Simulation summary

Bi1 Mn2 Sb1 (R-3m), with the lattice vectors of Sc2SbBi by optB88-vdW => net moment 2.0 μB per atom